Calculated properties

Crystal & Space group & Theory & Remark & Elastic Debye temperature θ$_{D}$ [K] \\
\hline
Bi$_{4}$GaIn$_{3}$Ba$_{4}$ & P3m1 & PET-MAD-S 1.6 (machine-learned potential) & - & 146.9 \\
Ni$_{6}$Co$_{5}$Fe & Immm & PET-OMat-S (machine-learned potential) & - & 479.0 \\
Bi$_{2}$CoLa$_{4}$ & Cmmm & hybrid DFT (HSE06) & - & 156.3 \\
AlGaZn$_{2}$La & Imm2 & DFT (PBEsol) & - & 357.0 \\
rhombohedral Cl2 Fr1 I1 & R-3m, #166 & DFT (PBEsol) & - & 115.2 \\
Au$_{8}$TaZr & Cmmm & PET-OMAD-S (machine-learned potential) & - & 167.1 \\
Y2MnAsO8 & I-4m2 & DFT (PBEsol) & - & 476.9 \\
GaAlSr$_{6}$O$_{2}$ & Fm$\bar{3}$m & DFT (r2SCAN) & - & 261.7 \\
Pd$_{2}$Pt$_{3}$Ba$_{8}$ & C2/m & DFT (PBEsol) & - & 126.1 \\
Ni8Au3 & C2/m & EAM (force field) & - & 268.4 \\
PtAuGa2 & Pmc21 & DFT (PBEsol) & - & 234.4 \\
Ca$_{4}$GeTe$_{4}$S & I4 & PET-OMAD-S (machine-learned potential) & - & 253.4 \\
CoIrZr$_{2}$ & Cmcm & DFT (r2SCAN) & - & 308.1 \\
BiIn$_{2}$Se$_{3}$S & C2/m & SevenNet-0 (machine-learned potential) & - & 131.6 \\
Sn3Te2S2 & C2/m & DFT (PBEsol) & - & 185.6 \\
Al$_{3}$ScN$_{4}$ & P$\bar{4}$3m & DFT (PBEsol) & - & 725.5 \\
Al$_{2}$Pt$_{5}$Ni & I4/mmm & EAM (force field) & - & 281.8 \\
Ga$_{2}$Zn$_{3}$La$_{2}$ & C2/m & DFT (r2SCAN) & - & 255.7 \\
Ti$_{3}$ZrNi$_{4}$ & I4/mmm & EAM (force field) & doubtful & 360.4 \\
Ca4Pd3AuAl4Ge4 & R3m & PET-MAD-S 1.6 (machine-learned potential) & - & 301.7 \\
Cu2ZnCdGa2S6 & P1 & hybrid DFT (HSE06) & - & 328.5 \\
In$_{4}$PAsBi$_{2}$ & Amm2 & optPBE-vdW & - & 163.7 \\
MgCd2STe2 & Cm & DFT (PBEsol) & - & 183.8 \\
AgAuSr & P$\bar{6}$m2 & DFT (PBEsol) & - & 172.5 \\
BaMgAl2 & C2/m & DFT (r2SCAN) & - & 279.4 \\
Au$_{4}$Li$_{3}$NaBr$_{8}$ & R$\bar{3}$m & PET-OMat-S (machine-learned potential) & - & 105.6 \\
La4H3F9 & Cm & PET-MAD-S 1.6 (machine-learned potential) & - & 367.9 \\
WTa$_{2}$Ge$_{3}$Si$_{3}$ & C2 & DFT (PBEsol) & - & 482.4 \\
PtSbSe & P3m1 & DFT (PBEsol) & - & 153.4 \\
GaIr$_{2}$W & P4/mmm & DFT (PBEsol) & - & 365.2 \\
CrRh3Pt2 & Cm & PET-OMat-S (machine-learned potential) & - & 356.8 \\
InHgTlBr$_{3}$Cl$_{3}$ & P1 & DFT (PBEsol) & - & 101.7 \\